DFT results

SrPb2O2Cl2 in C2/m, neutral O vacancy, 28-atom cell / r2SCAN+rVV10 / average nearest-neighbor outward relaxation at the defect site: -0.054 Å / displacement d_max of the most displaced host atom: 0.288 Å
HfCo2P2(10-11) slab in P-3m1, trigonal, 13.9 Å film / vdW-DF-cx / DOS within ~0.2 eV of EF: 0.900 states/eV per atom
V4AuAsN2 in P-6m2, hexagonal / PET-MAD-S 1.6 (machine-learned potential) / ΔHf: -0.79 eV per atom
CsPO2H2(010) slab in Pnma, orthorhombic, 9.9 Å film / HSE06 hybrid DFT / theoretical VBM–CBM gap: 5.76 eV
YIn6, slab model of the (100) surface, about 10 Å thick / r2SCAN meta-GGA / vacuum work function: 4.02 eV
WIr2Co in Ama2 / r2SCAN meta-GGA (remark: doubtful) / ΔHf: -0.23 eV per atom
TaRh8(110) slab in I4/mmm, tetragonal, 11.4 Å film / DFT (PBEsol) / theoretical VBM–CBM gap: 0.00 eV
Pd2Au2Al in I4/mmm, (001) surface, 9.0 Å film / SevenNet-0 (machine-learned potential) / surface energy: 1.10 J m⁻²
Pd3Ni4 in R3m, rhombohedral / PBEsol+DMFT / largest persistent d-electron local moment in the paramagnet: 0.687 μB / largest instantaneous d-shell magnetic moment: 1.069 μB
ordered Mg0.5Hg0.5S in P1, triclinic, substitutional Zn on the Mg site (ZnMg) (site 1 of 2), 1 in 8 / DFT (PBEsol) / theoretical largest spacing between adjacent energy levels near the Fermi level: 0.990 eV / theoretical energy gap between occupied and unoccupied states: 0.990 eV
Ba2BiTaO6 in R-3, Zr substituting for Ta, 1 in 4 / r2SCAN-L (remark: doubtful) / total magnetization of the cell: 0.408 μB / largest local magnetic moment (spin contribution): 0.025 μB
Rh8Al in I4/mmm, (110) surface, 11.3 Å film / HSE06 hybrid DFT / vacuum work function: 4.90 eV
AuCoF6, neutral F monovacancy (VF) (site 2 of 3) in a sheet, 32-atom cell / LDA+U / total magnetization of the cell: 15 μB / largest local magnetic moment (spin contribution): 3.018 μB
BiInSb2Se6 in Cm, monoclinic, isolated sheet, 1 layer / HSE06+D3 / theoretical VBM–CBM gap: 1.23 eV
TaSnS2Se2 in P-3m1, neutral Sn-on-Ta antisite, 24-atom cell, from the pure elements / HSE06+D3(BJ) (remark: doubtful: it includes the strain energy of another functional's geometry) / E_f: 1.77 eV
ordered CuGa0.5Al0.5Te2 in I-42m, tetragonal, neutral Te monovacancy (VTe), 32-atom cell / r2SCAN meta-GGA / average nearest-neighbor outward relaxation at the defect site: 0.066 Å / displacement d_max of the most displaced host atom: 1.369 Å
La8Sn5Te in I-4, neutral La vacancy (site 1 of 2), 28-atom cell / HISS / DOS within ~0.4 eV of EF: 0.455 states/eV per atom
PtPd3Ni4Si8 in Pm, monoclinic, neutral Si monovacancy (VSi) (site 5 of 6), 32-atom cell, from the pure elements / PET-MAD-S 1.6 (machine-learned potential) / E_f: 1.22 eV
PtPd2Ag3 in P-3m1, trigonal, neutral Ag-on-Pt antisite defect (AgPt), 36-atom cell / DFT (PBEsol) / DOS within ~0.4 eV of EF: 0.619 states/eV per atom
Al2BP2As in I-4m2, (100) surface, 7.3 Å film / HSE06 hybrid DFT / theoretical direct band gap: 1.544 eV
Sr2Pt2Al3(001) slab in C2/m, monoclinic, 6.5 Å film / HISS (remark: doubtful: it includes the strain energy of another functional's geometry) / surface energy: 1.23 J m⁻²
V2Pt3Se5Te5 in Cm, sheet, 1 layer / HISS / largest local magnetic moment (spin contribution): 1.510 μB
Zr4TaNbSi4 in P4/m / r2SCAN meta-GGA / volume per atom: 17.7 Å3/atom
Y2Sb(001) slab in Pnma, orthorhombic, 14.4 Å film / r2SCAN meta-GGA / DOS within ~0.2 eV of EF: 1.120 states/eV per atom
Pd2CuAl in Pmmm, orthorhombic / r2SCAN meta-GGA / bulk modulus B0: 174 GPa
Mg2BeCd3Te6 in P3m1, trigonal, neutral Te-on-Be antisite defect (TeBe), 48-atom cell / PBEsol+D3(BJ) / theoretical energy gap between occupied and unoccupied states: 0.036 eV
BaHf2O5 in C2/m, monoclinic, substitutional P on the O site (PO) (site 5 of 8), 1 in 30 / HSE06 hybrid DFT (remark: doubtful) / theoretical largest spacing between adjacent energy levels near the Fermi level: 1.807 eV
NiAuSnSb(11-20) slab in P3m1, trigonal, 10.3 Å film / HSE06 hybrid DFT / vacuum work function: 4.63 eV
Ba2In6Sn in P-3m1, trigonal / PET-OMat-S (machine-learned potential) / stiffness matrix element C44: 14.29 GPa / ν_VRH: 0.320 / longitudinal acoustic velocity (polycrystalline average): 2.792 km s⁻¹ / transverse elastic wave velocity in the polycrystal: 1.435 km s⁻¹ / θD^el: 151.6 K
Ca2In(010) slab in Pnma, orthorhombic, 10.6 Å film / r2SCAN meta-GGA (remark: doubtful: it includes the strain energy of another functional's geometry) / surface energy: 0.69 J m⁻²
ZrRuAl in P31m, neutral Zr vacancy, 27-atom cell / DFT (PBEsol) / DOS within ~0.4 eV of EF: 0.666 states/eV per atom
ZrTi2SnSe8 in C2/m, monoclinic, neutral Se monovacancy (VSe) (next to 1 Sn, 1 Ti and 1 Zr), 36-atom cell, from the pure elements / rVV10 / E_f: 0.92 eV